Simulation summary

gaseous Ni(C2H4) (name: (ethylene)nickel) was studied in binary-encounter-Bethe (BEB) theory on Hartree-Fock orbitals with an ωB97M-V threshold (remark: not checked against measurements; its ionization threshold is unsure), where its total electron-impact ionization cross section Q_ion(8 eV) equals 0.258 Å², its total electron-impact ionization cross section Q_ion(10 eV) equals 0.783 Å², its total electron-impact ionization cross section Q_ion(12 eV) equals 1.29 Å², its total electron-impact ionization cross section Q_ion(15 eV) equals 2.26 Å², its total electron-impact ionization cross section Q_ion(20 eV) equals 3.90 Å² and its total electron-impact ionization cross section Q_ion(30 eV) equals 6.37 Å². F on N's site next to Mn on Ga's site in wurtzite GaN (P63mc) (charge +1, spin 5/2, about Cs symmetry, nucleus: Ga with 4 N at 1.90 to 1.97 Å, 3.2 Å from the atom with the most spin, mean of 2 alike) was studied in PBEsol on HSE06 geometries (remark: the sign means little, as η is near 1), where its ⁶⁹Ga quadrupole coupling constant equals 10.9 MHz.